Computed values

1. amorphous hydrogenated silicon carbonitride (a-SiCN:H) containing 39 at.% hydrogen (Si36N22C28H54 model), reaction Si-CH3 + HCl → Si-Cl + CH4 of one molecule with one Si-CH3 bond, at one 1.87 Å bond picked as typical, with the attacked Si bonded to 4 C, and the leaving C to 3 H and 1 Si at angles of 111°, 111° and 112° to the bond, before the molecule comes: r2SCAN+rVV10 (remark: the glass is a bond-switching model) Bader charge of the attacked Si 2.82 e, Bader charge of the leaving C -0.73 e
2. Si22C22O33H66 supercell representing low-k OSG (SiCOH) with one terminal methyl per Si, reaction Si-CH3 + NH3 → Si-NH2 + CH4 of one molecule with one Si-CH3 bond, at one 1.84 Å bond picked for a low transition state, with the attacked Si bonded to 3 O and 1 C, and the leaving C to 3 H and 1 Si at angles of 110°, 111° and 113° to the bond, at the transition state: r2SCAN+rVV10 (remark: the glass is a bond-switching model) Bader charge of the attacked Si 3.17 e, Bader charge of the leaving C -0.43 e, Bader charge of the molecule's N -1.53 e, Bader charge of the transferred H 0.50 e
3. amorphous Si2N2O network, reaction Si-N + NH3 → Si-NH2 + H-N of one molecule with one Si-N bond, at one 1.79 Å bond picked for a low transition state, with the attacked Si bonded to 4 N, and the leaving N to 3 Si at angles of 93° and 156° to the bond, with the molecule beside it, before it reacts: r2SCAN+rVV10 (remark: a learned potential made the glass) Bader charge of the attacked Si 3.11 e, Bader charge of the leaving N -2.30 e, Bader charge of the molecule's N -1.41 e, Bader charge of the transferred H 0.48 e
4. a-SiBCN (8 at.% H, Si28B24N54C8H10 supercell), reaction Si-N + H2O → Si-OH + H-N of one molecule with one Si-N bond, at one 1.84 Å bond picked for a low transition state, with the attacked Si bonded to 4 N, and the leaving N to 3 Si at angles of 108° and 129° to the bond, in the product: r2SCAN+rVV10 (remark: the glass is a bond-switching model) Bader charge of the attacked Si 3.12 e, Bader charge of the leaving N -2.00 e, Bader charge of the molecule's O -1.45 e, Bader charge of the transferred H 0.45 e
5. a-Si:H with 10 at.% H (H12Si108 model), reaction Si-Si + NH3 → Si-NH2 + H-Si of one molecule with one Si-Si bond, at one 2.49 Å bond picked for a low transition state, with the attacked Si bonded to 4 Si, and the leaving Si to 4 Si at angles of 82°, 111° and 132° to the bond, at the transition state: r2SCAN+rVV10 (remark: a learned potential made the glass; the highest of 2 saddles) Bader charge of the attacked Si 0.60 e, Bader charge of the leaving Si 0.26 e, Bader charge of the molecule's N -1.51 e, Bader charge of the transferred H -0.17 e
6. amorphous SiC:H dielectric whose H atomic fraction is 42% (represented by Si40C44H60), reaction Si-Si + HCl → Si-Cl + H-Si of one molecule with one Si-Si bond, at one 2.39 Å bond picked as typical, with the attacked Si bonded to 2 C and 2 Si, and the leaving Si to 1 H, 2 C and 1 Si at angles of 98°, 116° and 116° to the bond, at the transition state: r2SCAN+rVV10 (remark: the glass is a bond-switching model) Bader charge of the attacked Si 1.58 e, Bader charge of the leaving Si 2.24 e, Bader charge of the molecule's Cl -0.54 e, Bader charge of the transferred H -0.20 e
7. amorphous silicon oxycarbide with 9% C and no H (modelled as Si42C10O64), reaction Si-C + H2 → Si-H + H-C of one molecule with one Si-C bond, at one 1.98 Å bond picked for a low transition state and for a low product, with the attacked Si bonded to 3 O and 1 C, and the leaving C to 4 Si at angles of 108°, 108° and 120° to the bond, before the molecule comes: r2SCAN+rVV10 (remark: the glass is a bond-switching model) Bader charge of the attacked Si 3.09 e, Bader charge of the leaving C -2.77 e
8. fluorine-doped silicate glass (SiOF) with 7 at% F (Si36F8O68 supercell), reaction Si-F + HCl → Si-Cl + HF of one molecule with one Si-F bond, at one 1.58 Å bond picked for a low transition state, with the attacked Si bonded to F at 1.58, O at 1.61, O at 1.61 and O at 1.61 Å, and the leaving F to 1 Si, at the transition state: r2SCAN+rVV10 (remark: the glass is a bond-switching model) Bader charge of the attacked Si 3.21 e, Bader charge of the leaving F -0.78 e, Bader charge of the molecule's Cl -0.62 e, Bader charge of the transferred H 0.62 e
9. PSG with a cation fraction P/(P + Si) of 1/9 (model Si32P4O74), reaction Si-O + H2O → Si-OH + H-O of one molecule with one Si-O bond, at one 1.6 Å bond picked as typical, with the attacked Si bonded to 4 O, and the leaving O to 2 Si at an angle of 161° to the bond, before the molecule comes: r2SCAN+rVV10 (remark: the glass is a bond-switching model) Bader charge of the attacked Si 3.27 e, Bader charge of the leaving O -1.63 e
10. amorphous SiO2 network, reaction Si-O + HCl → Si-Cl + H-O of one molecule with one Si-O bond, at one 1.63 Å bond picked for a low product, with the attacked Si bonded to 4 O, and the leaving O to 2 Si at an angle of 143° to the bond, in the product: r2SCAN+rVV10 (remark: a learned potential made the glass) Bader charge of the attacked Si 3.20 e, Bader charge of the leaving O -1.45 e, Bader charge of the molecule's Cl -0.75 e, Bader charge of the transferred H 0.66 e
11. amorphous Al2SiO5, reaction Si-O + H2O → Si-OH + H-O of one molecule with one Si-O bond, at one 1.61 Å bond picked for a low product, with the attacked Si bonded to 4 O, and the leaving O to 1 Si and 1 Al at an angle of 113° to the bond, in the product: r2SCAN+rVV10 (remark: a learned potential made the glass; other bonds change too) Bader charge of the attacked Si 3.23 e, Bader charge of the leaving O -1.42 e, Bader charge of the molecule's O -1.52 e, Bader charge of the transferred H 0.64 e
12. amorphous silicon nitride with 20 at.% incorporated H (SiN:H, simulated as Si44N62H26), reaction Si-N + NH3 → Si-NH2 + H-N of one molecule with one Si-N bond, at one 1.75 Å bond picked as typical, with the attacked Si bonded to 4 N, and the leaving N to 3 Si at angles of 116° and 125° to the bond, before the molecule comes: r2SCAN+rVV10 (remark: the glass is a bond-switching model) Bader charge of the attacked Si 3.13 e, Bader charge of the leaving N -2.33 e
13. silicon-rich hydrogenated amorphous silicon nitride (SiN:H) with 13% H (modelled as Si52N56H16), reaction Si-N + NH3 → Si-NH2 + H-N of one molecule with one Si-N bond, at one 1.78 Å bond picked as typical, with the attacked Si bonded to 3 N and 1 Si, and the leaving N to 3 Si at angles of 116° and 122° to the bond, with the molecule beside it, before it reacts: r2SCAN+rVV10 (remark: the glass is a bond-switching model) Bader charge of the attacked Si 2.29 e, Bader charge of the leaving N -2.29 e, Bader charge of the molecule's N -1.25 e, Bader charge of the transferred H 0.41 e
14. organosilicate glass (SiCOH) with CH2 as a quarter of its bridges (modelled as Si32C16O48H32), reaction Si-C + HF → Si-F + H-C of one molecule with one Si-C bond, at one 1.87 Å bond picked for a low product, with the attacked Si bonded to 2 O and 2 C, and the leaving C to 2 H and 2 Si at angles of 107°, 111° and 116° to the bond, at the transition state: r2SCAN+rVV10 (remark: the glass is a bond-switching model) Bader charge of the attacked Si 3.06 e, Bader charge of the leaving C -1.31 e, Bader charge of the molecule's F -0.80 e, Bader charge of the transferred H 0.42 e
15. OSG (SiCOH) with two methyl groups per three Si atoms (modeled as Si27C18O45H54), reaction Si-CH3 + H2O → Si-OH + CH4 of one molecule with one Si-CH3 bond, at one 1.83 Å bond picked for a low transition state, with the attacked Si bonded to 3 O and 1 C, and the leaving C to 3 H and 1 Si at angles of 110°, 111° and 113° to the bond, with the molecule beside it, before it reacts: r2SCAN+rVV10 (remark: the glass is a bond-switching model) Bader charge of the attacked Si 3.15 e, Bader charge of the leaving C -0.80 e, Bader charge of the molecule's O -1.26 e, Bader charge of the transferred H 0.63 e
16. organosilicate glass (SiCOH) with one methyl group to three Si (modelled as Si30C10O55H30), reaction Si-CH3 + HCl → Si-Cl + CH4 of one molecule with one Si-CH3 bond, at one 1.84 Å bond picked as typical, with the attacked Si bonded to 3 O and 1 C, and the leaving C to 3 H and 1 Si at angles of 107°, 113° and 114° to the bond, at the transition state: r2SCAN+rVV10 (remark: the glass is a bond-switching model) Bader charge of the attacked Si 3.17 e, Bader charge of the leaving C -0.54 e, Bader charge of the molecule's Cl -0.71 e, Bader charge of the transferred H 0.15 e
17. amorphous Hf2Si2O5N2 network, reaction Si-N + NH3 → Si-NH2 + H-N of one molecule with one Si-N bond, at one 1.7 Å bond picked as typical, with the attacked Si bonded to 2 O and 2 N, and the leaving N to 3 Si at angles of 122° and 123° to the bond, at the transition state: r2SCAN+rVV10 (remark: a learned potential made the glass; the attacked bond doesn't fully break; a higher saddle may lie on the way) Bader charge of the attacked Si 3.16 e, Bader charge of the leaving N -2.14 e, Bader charge of the molecule's N -1.51 e, Bader charge of the transferred H 0.50 e
18. amorphous Si3N4 network, reaction Si-N + HF → Si-F + H-N of one molecule with one Si-N bond, at one 1.74 Å bond picked as typical, with the attacked Si bonded to 4 N, and the leaving N to 3 Si at angles of 109° and 130° to the bond, in the product: r2SCAN+rVV10 (remark: a learned potential made the glass; the molecule splits at another bond first; the attacked bond doesn't fully break) Bader charge of the attacked Si 3.13 e, Bader charge of the leaving N -2.00 e, Bader charge of the molecule's F -0.88 e, Bader charge of the transferred H 0.44 e
19. amorphous SiO2 network averaging 1/6 OH group per Si atom (model stoichiometry Si36O75H6), reaction Si-OH + HF → Si-F + H2O of one molecule with one Si-OH bond, at one 1.61 Å bond picked as typical, with the attacked Si bonded to 4 O, and the leaving O to 1 H and 1 Si at an angle of 119° to the bond, in the product: r2SCAN+rVV10 (remark: the glass is a bond-switching model) Bader charge of the attacked Si 3.27 e, Bader charge of the molecule's F -0.84 e
20. amorphous Y2Si2O7, reaction Si-O + H2O → Si-OH + H-O of one molecule with one Si-O bond, at one 1.62 Å bond picked for a low transition state, with the attacked Si bonded to 4 O, and the leaving O to 1 Si and 2 Y at angles of 94° and 126° to the bond, with the molecule beside it, before it reacts: r2SCAN+rVV10 (remark: a learned potential made the glass; other bonds change too) Bader charge of the attacked Si 3.22 e, Bader charge of the leaving O -1.57 e, Bader charge of the molecule's O -1.33 e, Bader charge of the transferred H 0.63 e
21. amorphous Na2Si2O5 network, reaction Si-O + H2O → Si-OH + H-O of one molecule with one Si-O bond, at one 1.63 Å bond picked as typical, with the attacked Si bonded to 4 O, and the leaving O to 2 Si and 1 Na at angles of 117° and 122° to the bond, at the transition state: r2SCAN+rVV10 (remark: a learned potential made the glass; other bonds change too; the highest of 2 saddles; a higher saddle may lie on the way) Bader charge of the attacked Si 3.25 e, Bader charge of the leaving O -1.52 e, Bader charge of the molecule's O -1.46 e, Bader charge of the transferred H 0.67 e
22. amorphous SiOCN with 11% H (modelled as Si40O40N18C10H14), reaction Si-C + H2 → Si-H + H-C of one molecule with one Si-C bond, at one 1.93 Å bond picked as typical, with the attacked Si bonded to 1 O, 1 N and 2 C, and the leaving C to 4 Si at angles of 102°, 107° and 113° to the bond, in the product: r2SCAN+rVV10 (remark: the glass is a bond-switching model) Bader charge of the attacked Si 2.91 e, Bader charge of the leaving C -2.13 e, Bader charge of the molecule's attacking H -0.69 e, Bader charge of the transferred H 0.03 e